Computed values

We ran r2SCAN+rVV10 on amorphous H50Si32N18 at 1.859 g/cm³ (remark: a learned potential made the glass) and found that its amorphous limit of thermal conductivity (Cahill–Pohl) at room temperature is 1.2 W/m-K, its high-T Cahill-Watson-Pohl minimum thermal conductivity is 1.4 W/m-K, its P-wave velocity VP is 5.72 km/s and its shear wave velocity is 3.05 km/s. When hydrogen at an interstitial site in non-crystalline Al-N (50 at.% N, balance Al) is calculated with HSE06 (remark: this method failed its lab check in oxides; a learned potential made the glass), the σ of ε(+1/-1) − E_VBM over sites is 0.26 eV.